interstitial Sb in amorphous SiO2, charge 0, mean over cells
functional: HSE06 on r²SCAN geometries
remark: not checked against measurements; a learned potential made the glass
E_m for migration 10 Å away from the lowest-energy site: 1.73 eV

an extra In atom in amorphous SiOCN with 11% H, charge +1, mean over cells
functional: HSE06 on r²SCAN geometries
remark: not checked against measurements; the glass is a bond-switching model
E_m for migration 10 Å away from the lowest-energy site: 1.22 eV

extra lithium atom in amorphous hydrogenated silicon carbide (a-SiC:H) with H content of 42%, charge +1, mean over cells
functional: r²SCAN+rVV10 on r²SCAN geometries
remark: not checked against measurements; the glass is a bond-switching model
E_m for migration 10 Å away from the lowest-energy site: 0.58 eV

an extra La atom in amorphous silicon oxycarbide with 9% C and no H, charge +1, mean over cells
functional: PBEsol on r²SCAN geometries
remark: not checked against measurements; the glass is a bond-switching model; an electronic state is unsure; a lower path may be missing; charge or spin leaves the guest in some cells
E_m for migration 10 Å away from the lowest-energy site: 3.14 eV

added Ca atom in a-SiCN:H (H content 39 at.%), charge 0, mean over cells
functional: r²SCAN+rVV10 on r²SCAN geometries
remark: not checked against measurements; the glass is a bond-switching model; a lower path may be missing
E_m for migration 10 Å away from the lowest-energy site: 2.57 eV

an extra Ga atom in amorphous InGaZnO4, charge +3, mean over cells
functional: DD-PBE0 on r²SCAN geometries
remark: not checked against measurements; a learned potential made the glass
E_m for migration 10 Å away from the lowest-energy site: 2.99 eV

interstitial Mo in amorphous GeSe2, charge 0, mean over cells
functional: HSE06 on r²SCAN geometries
remark: not checked against measurements; a learned potential made the glass; an electronic state is unsure; the guest binds to a flaw of the glass in some cells; a lower path may be missing; a saddle is unconfirmed
E_m for migration 10 Å away from the lowest-energy site: 3.70 eV

interstitial Cu in amorphous Si2N2O, charge +1, mean over cells
functional: DD-PBE0 on r²SCAN geometries
remark: not checked against measurements; a learned potential made the glass; the guest binds to a flaw of the glass in some cells
E_m for migration 10 Å away from the lowest-energy site: 1.76 eV

an extra K atom in borosilicate glass with four B to 15 Si, charge +1, mean over cells
functional: PBEsol on r²SCAN geometries
remark: not checked against measurements; the glass is a bond-switching model; a lower path may be missing
E_m for migration 10 Å away from the lowest-energy site: 0.77 eV

interstitial Al in amorphous GeO2, charge +1, mean over cells
functional: PBEsol on r²SCAN geometries
remark: not checked against measurements; a learned potential made the glass; a lower path may be missing
E_m for migration 10 Å away from the lowest-energy site: 3.58 eV

interstitial K in amorphous Al3O3N, charge +1, mean over cells
functional: DD-PBE0 on r²SCAN geometries
remark: not checked against measurements; a learned potential made the glass; a lower path may be missing
E_m for migration 10 Å away from the lowest-energy site: 3.70 eV

added Rb atom in a-SiCN:H (H content 39 at.%), charge +1, mean over cells
functional: r²SCAN+rVV10 on r²SCAN geometries
remark: not checked against measurements; the glass is a bond-switching model
E_m for migration 10 Å away from the lowest-energy site: 0.84 eV

an extra Mg atom in amorphous Al2O3, charge +2, mean over cells
functional: HSE06 on r²SCAN geometries
remark: not checked against measurements; a learned potential made the glass; a lower path may be missing
E_m for migration 10 Å away from the lowest-energy site: 2.86 eV

interstitial In atom in porous organosilicate glass (SiCOH) with two methyls per three Si atoms, charge +1, mean over cells
functional: HSE06 on r²SCAN geometries
remark: not checked against measurements; the glass is a bond-switching model
E_m for migration 10 Å away from the lowest-energy site: 0.36 eV

interstitial Ir in amorphous HfSiO4, charge +1, mean over cells
functional: r²SCAN
remark: not checked against measurements; a learned potential made the glass
E_m for migration 10 Å away from the lowest-energy site: 2.47 eV

an extra La atom in organosilicate glass (SiCOH) with two methyl groups to three Si, charge +1, mean over cells
functional: r²SCAN+rVV10 on r²SCAN geometries
remark: not checked against measurements; the glass is a bond-switching model; charge or spin leaves the guest in some cells; a saddle is unconfirmed; a lower path may be missing
E_m for migration 10 Å away from the lowest-energy site: 3.78 eV